{"compound": "polar orthorhombic (Pca21) ZrO2 with Ge on 6.25% of the cation sites", "system": "(111) film at 0% biaxial strain, one quasi-random Zr30Ge2O64 cell, single domain, axis 1 the long one and 3 along the polarization as counted from fluorite", "method": "r2SCAN+rVV10", "remark": "not checked against measurements", "elastic constant C11 [GPa]": 309, "elastic constant C22 [GPa]": 370, "elastic constant C33 [GPa]": 378, "elastic constant C23 [GPa]": 130, "elastic constant C13 [GPa]": 96, "elastic constant C12 [GPa]": 120}